Computed values

When Fe$_{4}$Rh$_{15}$Cu in P4/mmm, no. 123 is calculated with r2SCAN meta-GGA, the calculated band gap is 0.00 eV.